According to r²SCAN, Ta2AuZn [P4mm] has a density of electronic states at εF of 0.59 per eV per atom.
According to r²SCAN, Co5PtS8 [F-43m] has a density of electronic states at εF of 0.36 per eV per atom.
According to r²SCAN, MgTi₂Pt₂ [P4/mbm] has a density of electronic states at εF of 0.46 per eV per atom.
According to r²SCAN, zirconium diphosphide (ZrP₂) [Pnma] has a density of electronic states at εF of 0.13 per eV per atom.
At the r²SCAN level, Sc₆Ni₂Ru [Immm] shows a density of electronic states at εF of 0.78 per eV per atom.
According to r²SCAN, LaNi2Ge2 [P4/nmm] has a density of electronic states at εF of 0.65 per eV per atom.
According to r²SCAN, Ca5Sn3O [I4/mcm] has a density of electronic states at εF of 0.44 per eV per atom.
According to r²SCAN, TaCrP [P6̄2m] has a density of electronic states at εF of 0.48 per eV per atom.